Computed values

YNiRh2B (P4/mmm), (112) surface, no spin
functional: r²SCAN
work function Φ: 3.9 eV

La₄Te₃S (R3̄m, no. 166), (011̄5) surface
functional: r²SCAN
work function Φ: 2.8 eV

GaTi4N3 (P63/mmc), (10-12) surface
functional: r²SCAN
work function Φ: 3.3 eV

Nb12InSn3 (Pmmm), (212) surface
functional: r²SCAN
work function Φ: 4.0 eV

NaTl-type LiCd, (111) surface
functional: r²SCAN
work function Φ: 3.0 eV

La₃Ni₆Al₂ (Im3̄m, no. 229), (211) surface
functional: r²SCAN
work function Φ: 2.6 eV

Pd₂AgBi (Fm3̄m, no. 225), (331) surface
functional: r²SCAN
work function Φ: 4.4 eV

CaPdSn₂ (Cmcm, no. 63), (021) surface
functional: r²SCAN
work function Φ: 3.2 eV